Simulation summary

RPBE//rev-vdW-DF2 run on dissociation of adsorbed Al(CH3CH(CH2)CH3)2Cl into adsorbed Al(CH3CH(CH2)CH3)2 and Cl on Al-terminated NiAl(100) (remark: this method puts whole depositions too far uphill) finished: reaction energy (each species adsorbed separately) = -0.35 eV
r²SCAN+rVV10//rev-vdW-DF2 run on the reaction CH3Cl* → CH3* + Cl* on Al/Cu-terminated θ-CuAl2(101) (remark: not checked against measurements) finished: reaction energy (each species adsorbed separately) = -2.20 eV
rev-vdW-DF2 run on surface step NH_ads → H_ads + N_ads on D0_23-ZrAl3(110) (Al-terminated) (remark: not checked against measurements) finished: reaction energy (each species adsorbed separately) = 0.23 eV
rev-vdW-DF2 run on SiH3Cl* → SiH3* + Cl* on Br-precovered, Si-terminated tetragonal MoSi2(112) (6.5 Br/nm²), surface cell area 1.24 nm² (remark: not checked against measurements; the surface itself rearranges; the layer rearranges into a higher form than its reference, and a lower one may exist; the layer has a lower arrangement that the search missed) finished: reaction energy (each species adsorbed separately) = 0.16 eV
r²SCAN+rVV10//rev-vdW-DF2 run on O2(ads) → 2 O(ads) on Cp-covered Ir(211) (1.6 Cp nm⁻²), surface cell area 1.82 nm² (remark: not checked against measurements) finished: reaction energy (each species adsorbed separately) = -2.79 eV
rev-vdW-DF2 run on BH3(ads) → BH2(ads) + H(ads) on Rh(211) at a Cl precoverage of 5.6 nm⁻², surface cell area 1.07 nm² (remark: not checked against measurements) finished: reaction energy (each species adsorbed separately) = -0.39 eV
r²SCAN+rVV10//rev-vdW-DF2 run on the reaction AlClF* → AlCl* + F* on Al/Ru-terminated RuAl(110) (remark: this method puts whole depositions too far uphill; the slab's lower magnetic state isn't used) finished: reaction energy (each species adsorbed separately) = 0.62 eV
r²SCAN+rVV10//rev-vdW-DF2 run on surface step chd* → cyclo[CH2CHCHCHCHCH]* + H* on the Ru(0001) surface carrying 5.9 preadsorbed Cl per nm², 1.02 nm² cell, chd: 1,3-cyclohexadiene (remark: not checked against measurements) finished: reaction energy (each species adsorbed separately) = -0.40 eV
rev-vdW-DF2 run on surface reaction SiClF3* → SiF3* + Cl* over ZrSi2(021), Si-terminated, axes c < a < b (remark: not checked against measurements) finished: reaction energy (each species adsorbed separately) = -1.51 eV
rev-vdW-DF2 run on CH3CH2OH(ads) → CH2CH2OH(ads) + H(ads) on Mo(110) at an O precoverage of 10.7 nm⁻², surface cell area 1.12 nm² (remark: not checked against measurements; the layer rearranges into a lower form than its reference; the layer has a lower arrangement that the search missed) finished: reaction energy (each species adsorbed separately) = 0.03 eV
rev-vdW-DF2 run on elementary step CoH(PF3)4* → Co(PF3)4* + H* on CoSi(100) (Co/Si termination, P precoverage 5.1 nm⁻²), surface cell area 1.56 nm² (remark: this method puts whole depositions too far uphill; the surface itself rearranges) finished: reaction energy (each species adsorbed separately) = 0.43 eV
r²SCAN+rVV10//rev-vdW-DF2 run on chlorine transfer from adsorbed SiBr2Cl2 to the Si-terminated HfSi(210) surface (b < c < a setting) to form adsorbed SiBr2Cl (remark: not checked against measurements) finished: reaction energy (each species adsorbed separately) = -2.28 eV